Ir3Co5 [No. 25] by PBEsol -> spin polarization near E_F 4.07 %, maximum spin magnetic moment on a single atom 1.715 μ_B
Ni2Cu3 [No. 71] by AM05 (remark: doubtful) -> spin polarization near E_F -15.55 %
NbCu7 [No. 225], +1.6% biaxial strain parallel to (001) by PBEsol -> spin polarization near E_F 25.56 %
DyCu2Sn2 [No. 139] by BEEF-vdW -> spin polarization near E_F -80.18 %, maximum spin magnetic moment on a single atom 4.447 μ_B
Cs2VCl5Br [I4mm] by MS-B86bl -> spin polarization near E_F 100 %, maximum spin magnetic moment on a single atom 1.102 μ_B
WTi3O8 [Immm] by r2SCAN -> spin polarization near E_F 58.78 %, maximum spin magnetic moment on a single atom 0.917 μ_B
Au5CoNi2 [No. 139] by PBEsol -> spin polarization near E_F -70.41 %, maximum spin magnetic moment on a single atom 1.790 μ_B, magneto-crystalline anisotropy energy per atom (positive values indicate an easy axis) 0.027 meV atom⁻¹, magnetocrystalline anisotropy energy density (positive for an easy axis) 0.293 MJ/m³, orbital part of the moment on the most strongly magnetic element 0.128 μ_B
ordered RhCoHgAl0.75Ga0.25 [No. 215], P = 3 GPa by r2SCAN -> spin polarization near E_F -26.91 %, maximum spin magnetic moment on a single atom 1.511 μ_B
HfCo2Sn [Pm-3m] by MS-B86bl -> spin polarization near E_F 63.83 %, maximum spin magnetic moment on a single atom 1.158 μ_B
BaMoF6 [No. 148], applied [11-20]–[0001] shear of +1.12% by r2SCAN -> spin polarization near E_F 100 %, maximum spin magnetic moment on a single atom 1.742 μ_B
TlPrS2 [No. 166], using the KPrS2 cell parameters by TM -> spin polarization near E_F 100 %, maximum spin magnetic moment on a single atom 1.918 μ_B
MnCo2Ni9 [No. 123], P = 4 GPa by r2SCAN -> spin polarization near E_F -67.37 %, maximum spin magnetic moment on a single atom 3.609 μ_B
LaIrCoO6 [No. 149], P = 2 GPa by PBEsol -> spin polarization near E_F 8.64 %, maximum spin magnetic moment on a single atom 0.764 μ_B
CoNiCl6 [P-31m] by BEEF-vdW -> spin polarization near E_F 61.64 %, maximum spin magnetic moment on a single atom 0.793 μ_B
KReF6 [No. 225], under uniaxial strain of +3% in the [110] direction by PBEsol -> spin polarization near E_F 100 %, maximum spin magnetic moment on a single atom 1.523 μ_B, strain-induced change in total energy 0.230 meV atom⁻¹, applied uniaxial stress (σ > 0 for tension) 0.129 GPa
Mn3Pd3Pt2Ni2 [No. 99] by TM -> spin polarization near E_F -10.62 %, maximum spin magnetic moment on a single atom 3.806 μ_B